1. BaBiIn (P3m1): GGA-PBEsol (remark: without LO-TO splitting) highest-frequency Γ mode without LO–TO splitting 119 cm^-1